First-principles data

GGA-PBEsol run on trigonal Pb2S3Sr in P-3m1, #164 finished: bulk modulus B0 = 58 GPa
GGA-PBEsol run on rhombohedral ordered AlP0.25As0.5Sb0.25 in R3m, #160 finished: bulk modulus B0 = 69 GPa
PET-OMAD-S (machine-learned potential) run on tetragonal Ga2S2Te in I4_1md, #109 finished: bulk modulus B0 = 28 GPa
GGA-PBEsol run on cubic CaLaZn4 in F-43m, #216 finished: bulk modulus B0 = 60 GPa
GGA-PBEsol run on orthorhombic Al2GaP2Sb in Imm2, #44 finished: bulk modulus B0 = 73 GPa
GGA-PBEsol run on orthorhombic Fe2Gd2Mn in Immm, #71 finished: bulk modulus B0 = 108 GPa
GGA-PBEsol run on monoclinic Ca2S2Se2Si in Cc, #9 finished: bulk modulus B0 = 39 GPa
GGA-PBEsol run on Y2Ti3MnAl4C2 in Fmmm (remark: not the ground state) finished: bulk modulus B0 = 113 GPa
SevenNet-0 (machine-learned potential) run on orthorhombic Ge6Ta2Ti in C222, #21 finished: bulk modulus B0 = 141 GPa
PET-OMat-S (machine-learned potential) run on monoclinic ordered NaAgBr1.5I0.5 in C2, #5 finished: bulk modulus B0 = 18 GPa
MACE-MPA-0 (machine-learned potential) run on rhombohedral ordered Cd0.75Zn0.25Te in R3m, #160 finished: bulk modulus B0 = 36 GPa
GGA-PBEsol run on hexagonal C2GaHf4P in P-6m2, #187 finished: bulk modulus B0 = 165 GPa
HISS run on Mg2HfTiO6 in R3 finished: bulk modulus B0 = 193 GPa
GGA-PBEsol run on rhombohedral LaLiSTe in R-3m, #166 finished: bulk modulus B0 = 45 GPa
GGA-PBEsol run on orthorhombic AsBIn3P3 in Amm2, #38 finished: bulk modulus B0 = 73 GPa
GGA-PBEsol run on rhombohedral AsClSr2 in R-3m, #166 finished: bulk modulus B0 = 31 GPa
rigid-ion Morse (force field) run on cubic O8Sr6Zr in Fm-3m, #225 finished: bulk modulus B0 = 71 GPa
PET-OMat-S (machine-learned potential) run on hexagonal Al3Cu2Sc in P6/mmm, #191 finished: bulk modulus B0 = 98 GPa
GGA-PBEsol run on orthorhombic ordered RbAl0.25Ga0.75Si0.5Ge0.5 in Imm2, #44 finished: bulk modulus B0 = 31 GPa
PET-OMat-S (machine-learned potential) run on rhombohedral AsScSeZn in R3m, #160 finished: bulk modulus B0 = 51 GPa
GGA-PBEsol run on tetragonal Ba2NaOSb in P4/mmm, #123 finished: bulk modulus B0 = 43 GPa
GGA-PBEsol run on orthorhombic La2S2Te in Immm, #71 finished: bulk modulus B0 = 47 GPa
SevenNet-0 (machine-learned potential) run on MgSiF6 in Fm-3m finished: bulk modulus B0 = 88 GPa
r²SCAN run on CaCu2P in I-4m2 finished: bulk modulus B0 = 81 GPa
HSE run on cubic Mn3Si in Pm-3n, #223 (remark: doubtful) finished: bulk modulus B0 = 66 GPa
GGA-PBEsol run on trigonal Sn2TaTi3 in P-3m1, #164 finished: bulk modulus B0 = 138 GPa
r²SCAN run on tetragonal BaLa3Zn2 in P4mm, #99 finished: bulk modulus B0 = 28 GPa
GGA-PBEsol run on LaAgSi in I41md finished: bulk modulus B0 = 86 GPa
GGA-PBEsol run on Cs2MgI3Cl in Immm finished: bulk modulus B0 = 16 GPa
GGA-PBEsol run on tetragonal Mo3Nb4Ta2W3 in I4/mmm, #139 finished: bulk modulus B0 = 247 GPa
HSE run on monoclinic ordered Rb0.2Cs0.8F in C2/m, #12 finished: bulk modulus B0 = 23 GPa
rev-vdW-DF2 run on InBNAs in Amm2 finished: bulk modulus B0 = 68 GPa